r²SCAN ΔSCF on r²SCAN+rVV10 geometries run on bare (110)-oriented surface of rutile-structured TiO2, surface Ti atom (bonded to 5 O, and to N of the adsorbate; 1.0 Å below the adsorbate-free surface's top heavy atom) beside the adsorbed product of the step NH3 → NH2* + H* (NH3 dissociates at a bond to H), 0.87 nm⁻² coverage (remark: the product may have lower forms; less sure for a transition metal in a compound) finished: Ti 2p3/2 BE shift from the substrate line (initial-state part only) = -0.08 eV